Simulation summary

With DFT-PBEsol, we obtain for Ti₄C₃N [Pm3̄m] a density of 5.156 g cm⁻³, an average nearest-neighbour interatomic distance of 2.134 angstrom, a length of lattice vector a of 4.269 angstrom, a mean nearest-neighbour (NN) distance of carbon for a coordination number of 6 of 2.134 angstrom and a mean nearest-neighbour (NN) distance of nitrogen for a coordination number of 6 of 2.134 angstrom.

With DFT-PBEsol, we obtain for Sc₂C (discandium carbide) [P3̄m1] (remark: without LO-TO splitting) a top zone-centre optical mode of 477 cm-1.

Calculations on VTaCP [P-6m2] with SevenNet-0 (machine-learned potential) yield a volume of 15.7 A^3/atom.

Calculations on BGaP₂ [P4̄m2] with MS2 yield a mh* (harmonic average over directions) of 0.278 m_e.